Simulation summary

transition-state theory on rev-vdW-DF2//r2SCAN+rVV10 predicts that the reaction nPrCOOH → C4H7O2* + H* (by C-H scission; nPrCOOH = butanoic acid) on pristine Mo(110) (10 Pa gas pressure, 1.12 nm² cell) (remark: this method missed its lab check on sticking probabilities; assumes that the H is carried off; with estimated vibrations) has a log10 of the net rate per site in s⁻¹, ignoring competing reactions (150 °C) of 4.4, a log10 of the net rate per site in s⁻¹, ignoring competing reactions (250 °C) of 4.4, a log10 of the net rate per site in s⁻¹, ignoring competing reactions (350 °C) of 4.4 and a log10 of the net rate per site in s⁻¹, ignoring competing reactions (450 °C) of 4.3.
hybrid DFT (HSE06) gives an interstitial H atom paired with B at the Si position in 4H-SiC (space group P63mc) (lowest formation energy configuration for each q) (remark: not checked against measurements) a lowest principal value of the elastic dipole (positive if it expands the crystal) (charge -1, Fermi level at the valence band top) of -8.9 eV, a middle principal value of the elastic dipole (positive if it expands the crystal) (charge -1, Fermi level at the valence band top) of -8.9 eV and a highest principal value of the elastic dipole (positive if it expands the crystal) (charge -1, Fermi level at the valence band top) of 15.5 eV.
unimolecular rate theory on CCSD(T)//PBE0-D3(BJ) predicts that gaseous Rh(C2H4)2(acac) (10 Pa in 100 Pa of N2, acac: acetylacetonate) (remark: the same calculation in ωB97M-V missed its lab check on main-group rates) has a log10 of an upper bound on the total one-step unimolecular decomposition rate in s⁻¹ (100 °C) of -6.5, a log10 of an upper bound on the total one-step unimolecular decomposition rate in s⁻¹ (200 °C) of -1.0, a log10 of an upper bound on the total one-step unimolecular decomposition rate in s⁻¹ (300 °C) of 2.5, a log10 of an upper bound on the total one-step unimolecular decomposition rate in s⁻¹ (400 °C) of 4.9 and a temperature at which an upper bound on the total one-step unimolecular decomposition rate reaches 0.01 s⁻¹ of 180 °C.
r2SCAN+rVV10 predicts that an isolated slab with 8 metal-atom layers built from bulk ferroelectric Pca21 Hf0.5Zr0.5O2 in the (011) orientation (polar axis c, Hf and Zr in alternate planes, at -1.5% biaxial strain, with 1 × (OH⁻ added on the positive face and H⁺ added on the negative face) per 36 Å² cell) (remark: not checked against measurements) has a polar displacement in the film's middle as a share of the bulk's (along the bulk's direction) of 105 %, a polar displacement of the cations relative to the anions in the film's middle (in-plane magnitude) of 0.214 Å and a polar displacement of the cations relative to the anions in the film's middle (toward the positive face) of 0.226 Å.